According to DFT-r2SCAN, tantalum gold carbide (Ta6Au2C3) in R-3m has a volume of 14.5 Å³/atom.

According to r2SCAN+rVV10, KGaGeSe4 in I-4 has a shear modulus of 10 GPa and a Young's modulus of 26 GPa.

At the DFT-r2SCAN level, hafnium antimonide (Hf5Sb3) in I4/mcm shows a theoretical band gap of 0.00 eV.

At the DFT-r2SCAN level, V3Co2B4 in Immm shows a volume of 8.9 Å³/atom.